compound; symmetry; system; theory; remark; result
monoclinic hafnia; P2_1/c; Cu interstitial defect adjacent to Si incorporated on the Hf sublattice, charge 0, spin 1/2, about C1 symmetry, nucleus: O with 1 Si at 1.64 Å and 2 Hf at 2.10 to 2.17 Å, 3.36 Å from the atom with the most spin; PBEsol on HSE06 geometries; -; "isotropic hyperfine parameter a for ¹⁷O -30.6 MHz; ¹⁷O anisotropic HFCC A_aniso (A∥ = A_iso + 2A_aniso) -6.17 MHz; ¹⁷O C_Q -2.53 MHz; integrated spin magnetization in the atom's Voronoi volume 0.039 electrons"
alpha-Al2O3; R-3c; interstitial W, charge +2, spin 1, about S6 symmetry, nucleus: O with 4 Al at 1.86 to 1.97 Å, 4.26 Å from the atom with the most spin, mean of 6 alike; r2SCAN on HSE06 geometries; in a test radical the isotropic part was over 25% off the all-electron value; "isotropic hyperfine parameter a for ¹⁷O -0.70 MHz; ¹⁷O anisotropic HFCC A_aniso (A∥ = A_iso + 2A_aniso) -0.25 MHz"
monoclinic zirconium dioxide; P2_1/c; Co incorporated on the Zr sublattice, charge +1, spin 2, about C1 symmetry, nucleus: O with 1 Co at 2.08 Å and 3 Zr at 2.11 to 2.23 Å, 2.08 Å from the atom with the most spin; r2SCAN on HSE06 geometries; "a lower, rearranged state exists; the ground state is unsure; in a test radical the isotropic part was over 25% off the all-electron value"; "isotropic hyperfine parameter a for ¹⁷O -16.6 MHz; ¹⁷O anisotropic HFCC A_aniso (A∥ = A_iso + 2A_aniso) -4.47 MHz"